Crystal, Symmetry, Functional, Result
tetragonal Ca2AlO3Cl, "P4/nmm, No. 129", r2SCAN+rVV10, valence-band hole effective mass within the ab plane 0.86 m_0
orthorhombic SrYAuSi3, "Fmmm, No. 69", DFT-r2SCAN, CIELAB lightness 74; a* -4; b* 4; colour coordinate C* (CIELAB) 6